We ran HSE on SnZrTi$_2$Pb$_4$O$_{12}$ [Fmm2, orthorhombic] and found that its density ρ is 8.185 g cm⁻³, its ⟨d$_{NN}$⟩ is 2.031 Å, its lattice constant a is 8.028 Å, its b lattice parameter is 15.93 Å, its c is 8.418 Å and its average distance d$_{avg}$ from Sn to the 6 nearest atoms is 2.059 Å.
When the (100) face of Al$_2$GaPSb$_2$ [Imm2, orthorhombic] (8.4 Å film) is calculated with MS1 (remark: doubtful: it includes the strain energy of another functional's geometry), the surface energy σ is 0.63 J/m².
We ran HSE on a neutral Cd vacancy in Cd2HgZnTe4 [Pmm2] (32-atom cell) and found that its computed widest DOS gap near the Fermi level E$_F$ is 1.113 eV.
We ran LDA on the (11-20) surface of Ba2TlPCl2 [P-6m2] (8.9 Å film) and found that its valence band maximum below the vacuum level is 3.11 eV.